Simulation summary

RPBE gives Mn-for-Co substitution at the coincidence-site-lattice interface of CoSi$_2$(111) (Si-terminated) and TaN(0001) (WC-type, Ta-terminated) (solute coverage 1 atom per 0.86 nm², 7:12 coincidence cell, 10.9° rotation, TaN strained -2.2% and -2.2%) (remark: the same calculation in r2SCAN missed its lab check; an idealized interface, with no sites tried inside the TaN; the conductor would break within itself first) a Rice-Wang change in the work of separation per solute atom (negative if embrittling) (solute on the CoSi2 fracture surface) of 0.52 eV.

PBEsol gives the Au-doped Σ17(410)[001] symmetric tilt grain boundary in fcc Cu (solute concentration at the boundary of 1 atom/0.79 nm²) (remark: only its sign in r2SCAN was checked against measurements) a Rice-Wang change in the work of separation per solute atom (negative if embrittling) (solute at its most stable site on either fracture surface) of 0.17 eV.

PBEsol gives antimony at the Σ17 (530)[001] symmetric tilt boundary of bcc Mo (solute concentration at the boundary of 1 atom/0.87 nm²) (remark: only its sign in r2SCAN was checked against measurements) a Rice-Wang change in the work of separation per solute atom (negative if embrittling) (solute left where the cleavage finds it) of -1.50 eV.

PBEsol predicts that Mo-segregated Rh(111)/wz-AlN(000-1) coincidence interface, N-terminated (solute coverage 1 atom per 0.75 nm², 4:3 coincidence cell, 30° rotation, AlN strained -0.1% and -0.1%) (remark: the same calculation in r2SCAN missed its lab check; an idealized interface, with no sites tried inside the AlN) has a Rice-Wang change in the work of separation per solute atom (negative if embrittling) (solute on the Rh fracture surface) of -0.09 eV.

PBEsol predicts that Sb replacing Si at the coincidence interface between Si-terminated NiSi$_2$(111) and Si-terminated 3C-SiC(111) (solute coverage 1 atom per 1.13 nm², 9:13 coincidence cell, 13.9° rotation, SiC strained 2.9% and 2.9%) (remark: the same calculation in r2SCAN missed its lab check; an idealized interface, with no sites tried inside the SiC; the conductor would break within itself first; includes a transfer of charge that parted faces wouldn't have) has a Rice-Wang change in the work of separation per solute atom (negative if embrittling) (solute on the SiC fracture surface) of -2.57 eV.

r2SCAN predicts that W replacing Al at the (211) twin in θ CuAl$_2$ (solute concentration at the boundary of 1 atom/0.74 nm²) (remark: not checked against measurements) has a Rice-Wang change in the work of separation per solute atom (negative if embrittling) (solute left where the cleavage finds it) of 1.81 eV, a change in the work of separation per area (solute left where the cleavage finds it) of 0.39 J/m² and a free-surface segregation energy from a substitutional site in bulk CuAl2 (negative if bound) (solute left where the cleavage finds it) of 0.99 eV.

PBEsol gives S-segregated Cu(111)/W(110) coincidence interface (1.11 nm² of interface per solute atom, supercell with 10:8 surface cells, rotation angle 5.3°, in-plane strains in W of -0.3% and -2.3%) (remark: the same calculation in r2SCAN missed its lab check; an idealized interface, with no sites tried inside the W; the conductor would break within itself first) a Rice-Wang change in the work of separation per solute atom (negative if embrittling) (solute on the Cu fracture surface) of -1.39 eV.

r2SCAN gives Se dopant at the coincident-lattice interphase boundary between Cu(111) and body-centred cubic Ta(110) (0.78 nm² of interface per solute atom, supercell with 14:10 surface cells, rotation angle 10.2°, in-plane strains in Ta of 3.1% and -2.7%) (remark: this method missed its lab check; an idealized interface, with no sites tried inside the Ta; the conductor would break within itself first) a Rice-Wang change in the work of separation per solute atom (negative if embrittling) (solute on the Ta fracture surface) of -3.48 eV and a change in the work of separation per area (solute on the Ta fracture surface) of -0.72 J/m².

RPBE gives Mn substituting for Al at the coincidence interface of Al-terminated θ-CuAl$_2$(001) with TiN(001) (solute coverage 1 atom per 0.72 nm², 1:4 coincidence cell, 0° rotation, TiN strained 0.3% and 0.3%) (remark: the same calculation in r2SCAN missed its lab check; an idealized interface, with no sites tried inside the TiN) a Rice-Wang change in the work of separation per solute atom (negative if embrittling) (solute on the TiN fracture surface) of 2.68 eV.

r2SCAN gives Hf at the Σ11 (113)[1-10] symmetric tilt grain boundary in fcc Ir (one solute atom per 0.86 nm²) (remark: only its sign was checked against measurements) a Rice-Wang change in the work of separation per solute atom (negative if embrittling) (solute at its most stable site on either fracture surface) of -0.02 eV and a change in the work of separation per area (solute at its most stable site on either fracture surface) of 0.00 J/m².

r2SCAN gives Nb at the coincidence interface of Ru(0001) with β-Si3N4(0001) (one solute atom per 1.58 nm², matched at 25:3 surface cells, rotated by 30°, Si3N4 strained by 2.6% and 2.6%) (remark: this method missed its lab check; an idealized interface, with no sites tried inside the Si3N4; the fracture surfaces are metastable; includes a transfer of charge that parted faces wouldn't have) a Rice-Wang change in the work of separation per solute atom (negative if embrittling) (solute on the Si3N4 fracture surface) of 1.63 eV and a change in the work of separation per area (solute on the Si3N4 fracture surface) of 0.16 J/m².

r2SCAN predicts that Mg→Al substitution (Mg in place of Al) at the Σ3 (112)[1-10] symmetric tilt GB in CsCl-structure IrAl (solute concentration at the boundary of 1 atom/0.88 nm²) (remark: not checked against measurements) has a Rice-Wang change in the work of separation per solute atom (negative if embrittling) (solute at its most stable site on either fracture surface) of 0.17 eV, a change in the work of separation per area (solute at its most stable site on either fracture surface) of 0.03 J/m² and a free-surface segregation energy from a substitutional site in bulk IrAl (negative if bound) (solute at its most stable site on either fracture surface) of 0.25 eV.

RPBE gives titanium at the coincidence-lattice interface of rhodium (111) with the (0001) face of β-phase Si$_3$N$_4$ (solute coverage 1 atom per 1.56 nm², 25:3 coincidence cell, 30° rotation, Si$_3$N$_4$ strained 2% and 2%) (remark: the same calculation in r2SCAN missed its lab check; an idealized interface, with no sites tried inside the Si3N4; the fracture surfaces are metastable; includes a transfer of charge that parted faces wouldn't have) a Rice-Wang change in the work of separation per solute atom (negative if embrittling) (solute on the Si3N4 fracture surface) of 2.10 eV.